Simulation summary

Crystal  Space group  Theory  Reflectance at 450 nm [%]  Reflectance at 550 nm [%]  Reflectance at 633 nm [%]  Reflectance at 650 nm [%]
Mg2AuAl  P63/mmc  r2SCAN  60  61  59  59